Relaxed structures from a DFT study of Sc(CH3NC(CH3)NCH2)Cp2 adsorbed on Sc/Si-terminated ScSi(010) (axes c < a < b)

They can include metastable forms and reference structures, such as a clean host or a free molecule. Learned potentials proposed many of the starting structures, and made any amorphous part.

A slab (C14H18N2Sc45Si44), relaxed in rev-vdW-DF2 with the first 44 atoms held:
123
Lattice="13.552 0 0 -4.034 11.804 0 0 0 25" pbc="T T F"
Sc 0.741 0.536 6
Sc 8.998 1.61 6
Sc 3.703 2.683 6
Sc 11.96 3.756 6
Sc 6.666 4.829 6
Sc 1.371 5.902 6
Sc 9.628 6.975 6
Sc 4.334 8.048 6
Sc -0.961 9.121 6
Sc 7.296 10.194 6
Sc 2.001 11.267 6
Si 3.388 0 6.562
Si 11.645 1.073 6.562
Si 6.35 2.146 6.562
Si 1.056 3.219 6.562
Si 9.313 4.292 6.562
Si 4.018 5.365 6.562
Si -1.276 6.439 6.562
Si 6.981 7.512 6.562
Si 1.686 8.585 6.562
Si 9.943 9.658 6.562
Si 4.649 10.731 6.562
Si 10.164 0 8.182
Si 4.869 1.073 8.182
Si -0.425 2.146 8.182
Si 7.832 3.219 8.182
Si 2.537 4.292 8.182
Si 10.794 5.365 8.182
Si 5.5 6.439 8.182
Si 0.205 7.512 8.182
Si 8.462 8.585 8.182
Si 3.167 9.658 8.182
Si -2.127 10.731 8.182
Sc 7.517 0.536 8.744
Sc 2.222 1.61 8.744
Sc 10.479 2.683 8.744
Sc 5.184 3.756 8.744
Sc -0.11 4.829 8.744
Sc 8.147 5.902 8.744
Sc 2.852 6.975 8.744
Sc -2.442 8.048 8.744
Sc 5.815 9.121 8.744
Sc 0.52 10.194 8.744
Sc 8.777 11.267 8.744
Sc 4.871 1.078 10.908
Sc -0.433 2.14 10.939
Sc 7.829 3.221 10.932
Sc 2.525 4.306 10.947
Sc 10.787 5.357 10.94
Sc 5.485 6.445 10.932
Sc 8.466 8.583 10.936
Sc 3.179 9.656 10.949
Sc -2.124 10.725 10.937
Sc 6.145 11.802 10.941
Sc 0.217 7.513 10.959
Si 7.525 0.539 11.459
Si 2.215 1.599 11.49
Si 10.482 2.687 11.501
Si 5.179 3.765 11.484
Si -0.124 4.842 11.521
Si 8.139 5.903 11.469
Si 2.844 6.99 11.535
Si -2.425 8.044 11.547
Si 5.817 9.118 11.497
Si 0.524 10.184 11.487
Si 8.787 11.256 11.515
Si 2.002 11.299 13.047
Si 3.716 2.665 13.106
Si 9.594 6.943 13.096
Si 4.354 8.03 13.144
Si -0.902 9.131 13.123
Si 0.746 0.518 13.167
Si 8.991 1.598 13.162
Si 11.951 3.759 13.174
Si 6.655 4.829 13.158
Si 1.356 5.942 13.161
Si 7.298 10.19 13.171
Sc 6.342 2.141 13.537
Sc 3.402 0.001 13.557
Sc 11.64 1.079 13.568
Sc 1.066 3.216 13.589
Sc 9.298 4.286 13.568
Sc 3.998 5.342 13.626
Sc 6.987 7.503 13.569
Sc 4.622 10.723 13.585
Sc 9.981 9.604 13.74
Sc -1.324 6.484 13.857
Sc 1.771 8.687 14.045
H 1.915 2.485 15.498
N -2.001 7.189 15.724
H 4.021 4.1 15.754
Sc 1.137 5.729 15.755
N 10.205 9.067 15.84
H 3.564 10.907 15.867
H 0.916 11.259 15.925
C 2.832 10.098 15.977
H 9.074 10.822 16.029
C 1.888 3.439 16.068
C 1.415 10.3 16.054
C 3.064 4.253 16.274
C -1.083 6.216 16.276
C 3.1 8.756 16.297
C -2.698 8.062 16.449
H 4.081 8.292 16.36
C 0.814 9.084 16.402
C 1.852 8.101 16.517
H -0.252 8.915 16.529
H -1.584 5.313 16.678
C 9.479 10.023 16.674
H -0.49 6.644 17.129
C 0.996 3.707 17.155
H 1.788 7.211 17.163
H 8.615 9.574 17.2
H 0.019 3.249 17.297
H -3.428 10.512 17.427
C 2.865 5.01 17.453
H 3.571 5.724 17.875
C 1.59 4.682 17.989
C 10.805 7.931 17.954
H 11.142 6.937 18.269
H 9.785 8.097 18.327
H -2.102 8.681 18.443
H 1.149 5.112 18.887
